Q: What does HSE give for a slab cut parallel to the (110) plane of MgYAuCu (about 7 Å thick, with silver in place of the outermost gold)?
A: The theoretical band gap is 0.00 eV.

Q: What does HSE give for the (100) tetragonal HfIr2In surface (space group #139) (4.3 Å thick layer)?
A: The theoretical band gap is 0.00 eV.

Q: What does HISS give for the (10-10) trigonal LiCrSe2 surface (space group #164) (9.5 Å thick layer)?
A: The theoretical band gap is 1.34 eV.

Task: estimate the vdW-DF3-opt2 result for a slab cut parallel to the (001) plane of La4GeSb (thickness ≈ 9 Å, indices referred to the ordered cell).
Answer: theoretical band gap 0.00 eV

Task: estimate the HISS result for the (110) cubic NbRuNiAl surface (space group #216) (4.3 Å thick layer).
Answer: theoretical band gap 0.00 eV

Task: estimate the LDA result for Co2Pd2Ni3 (space group Imm2).
Answer: theoretical band gap 0.00 eV

Q: What does GGA-PBEsol give for the (11-20) hexagonal WMo2CrN4 surface (space group #187) (4.2 Å thick layer)?
A: The theoretical band gap is 0.00 eV.

Q: What does HSE give for the (100) monoclinic Hf4ZrC2N3 surface (space group #12) (9.3 Å thick layer)?
A: The theoretical band gap is 0.00 eV.

Q: What does HSE give for a (100) film of ScNiC2 (about 8 Å thick)?
A: The theoretical band gap is 0.00 eV.

Q: What does HSE give for the (110) tetragonal CoPt5Ni4 surface (space group #123) (5.7 Å thick layer)?
A: The theoretical band gap is 0.00 eV.

Q: What does HSE give for the (101) tetragonal Ti5Te4 surface (space group #87) (10.3 Å thick layer)?
A: The theoretical band gap is 0.00 eV.

Q: What does HSE give for the (110) tetragonal Mg4ZnSn3 surface (space group #123) (11.3 Å thick layer)?
A: The theoretical band gap is 0.00 eV.

Task: estimate the HSE result for rhombohedral Ge3Si6C (space group #160).
Answer: theoretical band gap 0.00 eV

Task: estimate the GGA-PBEsol result for Cd3Hg9S10Se2 (space group Pm).
Answer: theoretical band gap 0.00 eV

Task: estimate the GGA-PBEsol result for AgCu2Zn3 (space group P4/mmm).
Answer: theoretical band gap 0.00 eV

Task: estimate the HSE12s result for monoclinic FePd8CuNi (space group #8).
Answer: theoretical band gap 0.00 eV

Q: What does GGA-PBEsol give for the (100) surface of Cu3SbTe4 (space group I-42m) (12.1 Å film)?
A: The theoretical band gap is 0.00 eV.

Task: estimate the GGA-PBEsol result for the (110) surface of YRuRhSn (space group F-43m) (6.9 Å film).
Answer: theoretical band gap 0.00 eV

Q: What does r²SCAN give for ThCr2Si2-type HoFe2Si2 (remark: doubtful: it relaxed to a cell whose proportions differ from the given one's by over 8%)?
A: The theoretical band gap is 0.00 eV.

Task: estimate the GGA-PBEsol result for the (100) surface of LaMnTiGe2 (space group I-4m2) (8.1 Å film) (remark: doubtful).
Answer: theoretical band gap 0.00 eV

Task: estimate the HSE result for the (100) orthorhombic Sc3Pt2Al surface (space group #71) (7.1 Å thick layer).
Answer: theoretical band gap 0.00 eV

Q: What does HSE give for a (001) film of La8PdSn2 (about 13 Å thick (on the ordered crystal's own axes), with Lu for the outermost La)?
A: The theoretical band gap is 0.00 eV.

Task: estimate the HSE result for the (100) surface of La4SSe5 (space group Immm) (4.3 Å film).
Answer: theoretical band gap 3.23 eV

Task: estimate the GGA-PBEsol result for the (100) monoclinic TaMo3 surface (space group #12) (7.9 Å thick layer).
Answer: theoretical band gap 0.00 eV